compound; space group; system; theory; remark; result
cubic PdAl; #198; (210) surface plane, outer planes as cut: Pd/Al/Al/Pd at depths of 0.0/0.1/0.2/0.3 Å; rev-vdW-DF2; not checked against measurements; surface energy 2.09 J/m²
substrate-free Hf₀.₅Zr₀.₅O₂ film 12 cation layers thick, cut parallel to the (112) plane of the tetragonal P42/nmc crystal; -; pristine surface, alternating planes of hafnium and zirconium, indexed using lattice parameters 3.6, 3.6 and 5.2 Å; LDA on r²SCAN+rVV10 geometries; "not checked against measurements; it may have no barrier to the lower form; only metastable"; "surface energy (mean of both faces) 1.86 J/m²; energy relative to the bulk monoclinic (P21/c) phase 438.7 meV per cation; magnitude of the difference between its faces' vacuum levels 0.00 eV"
free-standing (110) film of 5 cation layers cut from zinc blende (F-43m) ZnO; -; indexed with a = 4.5 Å, b = 4.5 Å, c = 4.5 Å, no adsorbates; one-shot HSE06 on r²SCAN+rVV10 orbitals and geometries; not checked against measurements; "surface energy (mean of both faces) 1.03 J/m²; energy relative to the bulk wurtzite (P63mc) phase 399.3 meV per cation; energy of the crystal that it was cut from relative to the bulk wurtzite (P63mc) phase 22.6 meV per cation"
VAl3; I4/mmm; (103) surface, outer planes as cut: Al/V/Al/Al at depths of 0.0/0.6/1.1/1.7 Å, axes: 3.8 × 3.8 × 8.3 Å; rev-vdW-DF2; not checked against measurements; "surface energy (at mid-range chemical potentials) 2.47 J/m²; surface energy (Al-poor limit) 2.41 J/m²; surface energy (Al-rich limit) 2.52 J/m²"